Simulation summary

crystal; space group; functional; volume [Å³/atom]
magnesium mercury iodide MgHgI2; P63/mmc, no. 194; vdW-DF3-opt2; 40.8